Calculated properties

HSE06 predicts that V_O + N near the interface of a-HfO₂ on a-In₂O₃ (depth in a-HfO₂ = 2.0 Å, relative to interface 1) (remark: one site in one model; shallow levels aren't counted; the passivant doesn't stay bonded at the defect; the defect moves or rebonds away from this site; includes a wider rearrangement of the stack; a more oxidized form may be more stable) has an energetically favored charge state with the Fermi level at the top of the valence band of amorphous In₂O₃ of 5 e and a stable charge state with the Fermi level at the conduction band minimum of a-In₂O₃ of 1 e.